Within LDA, Mn2Fe3Al4 in P-3m1 is found to have a formation energy of -0.3 eV/atom. Within PBEsol, Sr2Ga2Se5 in Ima2 is found to have a formation energy of -1.1 eV/atom. Within MS-PBEl, LaLi3Al2 in P6/mmm is found to have a formation energy of -0.1 eV/atom. SrRh2Si2 in I4/mmm was studied in HSE06, where its formation energy equals -1.1 eV/atom. Within PET-OMat-S (machine-learned potential), Mn2FeNi2CoAl2 in P-4m2 is found to have a formation energy of -0.3 eV/atom. Tl4IrS4 in C2/m was studied in optB88-vdW (remark: doubtful: it includes the strain energy of another functional's geometry), where its formation energy equals -0.3 eV/atom. Within PET-MAD-S 1.6 (machine-learned potential), Nb5Cd in Cmmm is found to have a formation energy of 0.1 eV/atom. Within WC, Sr2LuAsO6 in C2/m (remark: doubtful: it includes the strain energy of another functional's geometry) is found to have a formation energy of -2.7 eV/atom. Mg2Ge3 in C2/m was studied in PET-OMat-S (machine-learned potential) (remark: doubtful: it relaxed to a cell whose proportions differ from the given one's by over 8%), where its formation energy equals 0.0 eV/atom. ZrTiV3Ir in R3m was studied in HSE06, where its formation energy equals -0.5 eV/atom. Within LDA, InGa3PSb3 in P3m1 (remark: doubtful: it includes the strain energy of another functional's geometry) is found to have a formation energy of -0.1 eV/atom. MgMnIn4Se8 in R3m was studied in LDA (remark: not the ground state; doubtful: it includes the strain energy of another functional's geometry), where its formation energy equals -0.5 eV/atom. Cu4S in P-42_1c was studied in SevenNet-l3i5 (machine-learned potential) (remark: doubtful), where its formation energy equals 0.1 eV/atom. C14H8S2 in P2_1/c was studied in r2SCAN+D3(BJ), where its formation energy equals 0.0 eV/atom. Cu5Co3Ni6 in Cm was studied in PET-OMat-S (machine-learned potential), where its formation energy equals 0.1 eV/atom. WC (tungsten monocarbide) in Fm-3m was studied in SCAN, where its formation energy equals 0.4 eV/atom. As measured, WC (hexagonal, P-6m2) has a formation enthalpy of -41 kJ/mol.